Computed values

WMoTe3S, sheet by LAK (remark: doubtful: it includes the strain energy of another functional's geometry) -> mixing energy relative to isostructural WMoTe4 and WMoS4 sheets 32.09 meV/atom